DFT results

transition-state theory on rev-vdW-DF2//r2SCAN+rVV10 run on amorphous HfO2 with 6.7×10¹⁴ OH/cm², reaction O-[C2H6ClSi]* + HfCl4 → O-HfCl3* + [C2H6ClSi]Cl at a full inhibitor layer of dichlorodimethylsilane (bound by SiMe2Cl2 + H* → SiC2H6Cl* + HCl; 3.3 per nm²), less one molecule per cell,, surface cell area 1.19 nm², p = 10 Pa (remark: not checked against measurements; an unconfirmed saddle; one patch of a glass that a learned potential made; other bonds change too; with estimated vibrations) finished: log10 of the net rate per site in s⁻¹ at 150 °C, ignoring competing reactions = -11.0, log10 of the net rate per site in s⁻¹ at 250 °C, ignoring competing reactions = -9.0, log10 of the net rate per site in s⁻¹ at 350 °C, ignoring competing reactions = -7.7
transition-state theory on r2SCAN+rVV10 run on bare (100) face of TiN, reaction C12H28NSi* + H2 → SiMe2(nOct)(NMe2) + H* at a full inhibitor layer of (dimethylamino)dimethyl(octyl)silane (bound by SiMe2(nOct)(NMe2) → SiC12H28N* + ½ H2; 1.1 per nm²), surface cell area 1.78 nm², p = 10 Pa (remark: this method missed its lab check on layers' densities and losses; crowded by its periodic images; the reference surface relaxed to a lower form) finished: Arrhenius activation energy Ea with the adsorbed state as initial state, T = 250 °C = 0.61 eV, base-10 logarithm of the Arrhenius A factor for reaction from the adsorbed precursor state in s⁻¹ at 250 °C = 11.8, log10 of the forward rate constant from the adsorbed state (s⁻¹) at 250 °C = 5.9, base-10 logarithm of the reverse rate coefficient in s⁻¹ at 250 °C = 2.7, log10 of the reaction probability per surface collision at 250 °C = -11.5